Simulation summary

| Formula | System | Functional | Remark | Root-mean-square orbital radius r_rms of the excess electron (relaxed anion) [Å] |
|---|---|---|---|---|
| gaseous GaMe2(SMe) | name: (methanethiolato)dimethylgallium | ωB97M-V//ωB97X-D3(BJ) | - | 2.3 |
| gaseous GaMe(vinyl) | name: methyl(vinyl)gallium | ωB97M-V//ωB97X-D3(BJ) | - | 2.1 |
| gaseous GaMe2(NMe2) | name: (dimethylamido)dimethylgallium | ωB97M-V//ωB97X-D3(BJ) | the ion is at best metastable | 2.5 |
| gaseous MoCp(NO) | name: (cyclopentadienyl)(nitrosyl)molybdenum | ωB97M-V//ωB97X-D3(BJ) | - | 2.1 |